First-principles data

GGA-PBEsol gives antisite disorder in Mo3Si (Pm-3n) (long-range order parameter 0.75, where 1 is ordered and 0 random) a typical nearest-neighbor distance d(Si–Si) of 2.79 Å, a typical separation of Si from its nearest Mo neighbour of 2.67 Å and a typical nearest-neighbor distance d(Mo–Mo) of 2.43 Å.